DFT results

Cs2RbIn9 in I-4m2 by HSE06 (remark: doubtful: it includes the strain energy of another functional's geometry) → mixing energy relative to CsIn3 and RbIn3 in the I-4m2 structure -2.292 meV atom⁻¹